First-principles data

| formula | case | functional | remark | result |
|---|---|---|---|---|
| bare, unpassivated amorphous InGaZnO₄ | I atom (in H2ISi; bonded to Si) of reacted SiH2I2 (split into H2ISi (on O) and I (on Zn)), areal coverage of 0.86 per square nanometer | r2SCAN+rVV10 | one small patch, and a learned potential made the glass; other products may be lower | bond length d(I-Si) 2.47 Å; z coordinate relative to the highest non-hydrogen atom of the slab without adsorbate 1.2 Å |
| bare Cu(111) | I atom (in H2ISi; bonded to Si, and to 3 Cu of the surface) of reacted SiH2I2 (split into H2ISi (on Cu) and I (on Cu)), coverage 1.14 per nm² | r2SCAN+rVV10 | other products may be lower | bond length d(I-Si) 2.79 Å; d_min(I_ads–Cu_surf) 2.75 Å; max. I-Cu bond length (adsorbate-substrate) 2.86 Å; z coordinate relative to the highest non-hydrogen atom of the slab without adsorbate 2.4 Å |
| clean (110)-oriented RuAl surface | I atom (in ISi; bonded to Si) of reacted SiI4 (split into ISi (on Ru) and 3 × I (on Ru)), areal coverage of 1.00 per square nanometer | r2SCAN+rVV10 | other products may be lower | bond length d(I-Si) 2.45 Å; z coordinate relative to the highest non-hydrogen atom of the slab without adsorbate 4.2 Å |
| amorphous SiO₂ surface at a coverage of 4.1 OH per nm² | I atom (in H2ISi; bonded to Si; accepting an H bond from O) of the adsorbed product of the step O-H* + SiH2I2 → O-SiH2I* + HI, areal coverage of 0.69 per square nanometer | r2SCAN+rVV10 | one small patch, and a learned potential made the glass; the surface is metastable, as it has a lower form; the product may have lower forms | bond length d(I-Si) 2.46 Å; r(H···A) as hydrogen-bond acceptor from O–H 2.71 Å; z coordinate relative to the highest non-hydrogen atom of the slab without adsorbate -0.3 Å |
| p(2×2)-O/Ir(111) (0.25 ML, fcc hollow) | I atom (bonded to Si, and to Ir of the surface) of intact adsorbed SiH2I2, areal coverage of 0.98 per square nanometer | r2SCAN+rVV10 | at best metastable, as a reacted form is lower | bond length d(I-Si) 2.67 Å; distance from adsorbate I to the bonded surface Ir atom 2.65 Å; z coordinate relative to the highest non-hydrogen atom of the slab without adsorbate 1.5 Å |
| bare (100)-oriented silicon surface with asymmetric dimers in a primitive (2×2) pattern | I atom (bonded to Si of the surface) of reacted SiH2I2 (split into H2ISi (on Si) and I (on Si)), areal coverage of 0.85 per square nanometer | r2SCAN+rVV10 | other products may be lower | distance from adsorbate I to the bonded surface Si atom 2.49 Å; z coordinate relative to the highest non-hydrogen atom of the slab without adsorbate 2.0 Å |
| clean C54-TiSi₂(001) | I atom (bonded to Si, and to Ti of the surface; one of 2 alike) of intact adsorbed SiH2I2, areal coverage of 0.64 per square nanometer | r2SCAN+rVV10 | the thin slab distorts; the surface is metastable, as it has a lower form; at best metastable, as a reacted form is lower | bond length d(I-Si) 2.50 Å; distance from adsorbate I to the bonded surface Ti atom 2.91 Å; z coordinate relative to the highest non-hydrogen atom of the slab without adsorbate 2.9 Å |
| Ru(0001) surface with a monolayer of hydrogen adsorbed at fcc hollow sites | I atom (in I3Si; bonded to Si; one of 3 alike) of reacted SiI4 (split into I3Si (on Ru) and I (on Ru)), areal coverage of 0.99 per square nanometer | r2SCAN+rVV10 | other products may be lower | bond length d(I-Si) 2.51 Å; z coordinate relative to the highest non-hydrogen atom of the slab without adsorbate 3.7 Å |
| bare NiSi (010) substrate (Pnma axes, b < a, c) | I atom (bonded to Si and Ni of the surface; one of 2 alike) of reacted SiI4 (split into I2Si (on Ni and Si) and 2 × I (on Ni and Si)), areal coverage of 0.89 per square nanometer | r2SCAN+rVV10 | the thin slab distorts; the surface is metastable, as it has a lower form; other products may be lower | distance from adsorbate I to the bonded surface Si atom 2.63 Å; distance from adsorbate I to the bonded surface Ni atom 2.81 Å; z coordinate relative to the highest non-hydrogen atom of the slab without adsorbate 2.1 Å |